First-principles data

Q: What does a dielectric-dependent hybrid+SOC give for β-Al0.25In0.25Ga1.5O3/β-In0.5Ga1.5O3 on β-Al0.25In0.25Ga1.5O3(010)?
A: The conduction band offset Ec(β-In0.5Ga1.5O3) − Ec(β-Al0.25In0.25Ga1.5O3) is -0.462 eV, the theoretical band gap of β-Al0.25In0.25Ga1.5O3 is 4.944 eV and the theoretical band gap of β-In0.5Ga1.5O3 is 4.457 eV.

Task: estimate the a dielectric-dependent hybrid+SOC result for SrZrO3/CaZrO3 on LaInO3(001) (remark: this method failed a lab check: barrier for electrons).
Answer: conduction band offset Ec(CaZrO3) − Ec(SrZrO3) 0.133 eV

Q: What does HSE06+SOC give for the aluminum antimonide–AlGaSb (Al fraction 0.3125) heterointerface, pseudomorphic on GaSb(001)?
A: The conduction band offset Ec(Al0.3125Ga0.6875Sb) − Ec(AlSb) is -0.163 eV, the valence band offset Ev(AlSb) − Ev(Al0.3125Ga0.6875Sb) is -0.309 eV, the theoretical band gap of AlSb is 1.456 eV and the theoretical band gap of Al0.3125Ga0.6875Sb is 0.984 eV.

Q: What does HSE06+SOC give for the InGaAs (In fraction 0.5)–In0.125Al0.0625Ga0.8125As0.5Sb0.5 heterointerface, pseudomorphic on InP(001)?
A: The conduction band offset Ec(In0.125Al0.0625Ga0.8125As0.5Sb0.5) − Ec(In0.5Ga0.5As) is 0.463 eV, the valence band offset Ev(In0.5Ga0.5As) − Ev(In0.125Al0.0625Ga0.8125As0.5Sb0.5) is -0.370 eV, the theoretical band gap of In0.5Ga0.5As is 0.652 eV and the theoretical band gap of In0.125Al0.0625Ga0.8125As0.5Sb0.5 is 0.745 eV.

Q: What does HSE06+SOC give for Zn0.3125Mg0.6875S/ZnS on Zn0.25Mg0.75S(110)?
A: The conduction band offset Ec(ZnS) − Ec(Zn0.3125Mg0.6875S) is -0.424 eV, the valence band offset Ev(Zn0.3125Mg0.6875S) − Ev(ZnS) is -0.711 eV, the theoretical band gap of Zn0.3125Mg0.6875S is 4.012 eV and the theoretical band gap of ZnS is 2.877 eV.

Q: What does a dielectric-dependent hybrid+SOC give for the calcium zirconate–LaGa0.5Lu0.5O3 heterointerface, pseudomorphic on LaInO3(001) (remark: this method failed a lab check: barrier for electrons)?
A: The conduction band offset Ec(LaGa0.5Lu0.5O3) − Ec(CaZrO3) is 1.242 eV.

Task: estimate the HSE06+SOC result for the In0.1875Al0.3125Ga0.5As–AlAsP (P fraction 0.375) heterointerface, pseudomorphic on GaAs(001).
Answer: conduction band offset Ec(AlAs0.625P0.375) − Ec(In0.1875Al0.3125Ga0.5As) -0.206 eV, valence band offset Ev(In0.1875Al0.3125Ga0.5As) − Ev(AlAs0.625P0.375) 0.591 eV, theoretical band gap of In0.1875Al0.3125Ga0.5As 1.550 eV and theoretical band gap of AlAs0.625P0.375 1.935 eV

Task: estimate the a dielectric-dependent hybrid+SOC result for the LaAl0.75In0.25O3–silver tantalate heterointerface, pseudomorphic on LaAl0.75In0.25O3(001) (remark: this method failed a lab check: barrier for electrons).
Answer: conduction band offset Ec(AgTaO3) − Ec(LaAl0.75In0.25O3) -2.305 eV

Task: estimate the HSE06+SOC result for the InGaP (In fraction 0.125)–GaAsP (P fraction 0.375) heterointerface, pseudomorphic on In0.25Al0.75P(110).
Answer: conduction band offset Ec(GaAs0.625P0.375) − Ec(In0.125Ga0.875P) -0.016 eV, valence band offset Ev(In0.125Ga0.875P) − Ev(GaAs0.625P0.375) -0.279 eV, theoretical band gap of In0.125Ga0.875P 2.114 eV and theoretical band gap of GaAs0.625P0.375 1.818 eV

Task: estimate the HSE06+SOC result for the InAsP (P fraction 0.625)–InAlP (In fraction 0.8125) heterointerface, pseudomorphic on InP(001).
Answer: conduction band offset Ec(In0.8125Al0.1875P) − Ec(InAs0.375P0.625) 0.428 eV, valence band offset Ev(InAs0.375P0.625) − Ev(In0.8125Al0.1875P) 0.292 eV, theoretical band gap of InAs0.375P0.625 0.956 eV and theoretical band gap of In0.8125Al0.1875P 1.676 eV

Q: What does HSE06+SOC give for the InAlSb (In fraction 0.25)–In0.8125Ga0.1875As0.6875Sb0.3125 heterointerface, pseudomorphic on AlSb(001)?
A: The conduction band offset Ec(In0.8125Ga0.1875As0.6875Sb0.3125) − Ec(In0.25Al0.75Sb) is -1.332 eV, the valence band offset Ev(In0.25Al0.75Sb) − Ev(In0.8125Ga0.1875As0.6875Sb0.3125) is 0.051 eV, the theoretical band gap of In0.25Al0.75Sb is 1.350 eV and the theoretical band gap of In0.8125Ga0.1875As0.6875Sb0.3125 is 0.069 eV.

Task: estimate the HSE06+SOC result for the GaPSb (Sb fraction 0.125)–GaAsP (P fraction 0.125) heterointerface, pseudomorphic on GaAs(001).
Answer: conduction band offset Ec(GaAs0.875P0.125) − Ec(GaP0.875Sb0.125) -0.076 eV, valence band offset Ev(GaP0.875Sb0.125) − Ev(GaAs0.875P0.125) -0.025 eV, theoretical band gap of GaP0.875Sb0.125 1.502 eV and theoretical band gap of GaAs0.875P0.125 1.401 eV